First-principles data

SevenNet-0+D3(BJ) (machine-learned potential) predicts that NbO2F in Cc, #9 has a volume per atom of 15.1 Å3/atom. HLE16 predicts that ZnPb2SSe2 in Imm2, #44 has a me* of 0.35 m_e. GAM predicts that SrLaPd2 in P4/mmm (remark: without LO-TO splitting) has a highest optical phonon frequency at Γ of 135 1/cm. evGW0@r2SCAN predicts that Mo2NaK3O8 in P-3m1, #164 has a computed bandgap of 7.48 eV. PBEsol predicts that NaIn2GaI4 in P2/m (-1.5% uniaxial strain along [001]) (remark: without LO-TO splitting) has a highest optical phonon frequency at Γ of 130 1/cm. PBEsol gives ZnIr2Mo in P4/mmm, #123 a near-Fermi-level density of states (DOS, window half-width ≈ 0.2 eV) of 0.518 states/eV per atom, an average Fermi velocity of 6.274 10⁵ m/s, a Voigt–Reuss–Hill shear modulus of 137.2 GPa, an E_Hill of 351.8 GPa, an elastic stiffness c11 of 517.1 GPa and an elastic stiffness c12 of 117.7 GPa. PBEsol predicts that ordered Mg0.75Zn0.25O in P4/mmm, #123 (-4.5% uniaxial strain along [100], other dimensions held) has a strain energy per atom of 22.26 meV per atom and a uniaxial normal stress (compression negative) of -16.81 GPa. PBEsol predicts that AuScMg2 in P4mm, #99 has an elastic stiffness c33 of 61.53 GPa, an elastic stiffness c44 of 47.18 GPa, a direction-averaged ωp of 4.617 eV, an ωp (basal plane) of 4.541 eV, an unscreened plasma frequency along c of 4.766 eV and an orientation-averaged ρλ product of 13.90 10⁻¹⁶ Ω m². HSE06 predicts that CuAu3 in Pm-3m, #221 (-2% biaxial strain in the (110) plane) has a computed bandgap of 0.00 eV. Experiment gives unstrained CuAu3 (ordered L1_2, Pm-3m) a band gap of 0 eV (metallic, no gap). HSE06 gives CrRbTe2 in R3m, #160 a computed bandgap of 0.76 eV. PBEsol gives Lu2MgSiO6 in R-3, #148 a me* of 0.40 m_e. LDA gives Al5N2P2As in Imm2, #44 a volume per atom of 15.6 Å3/atom.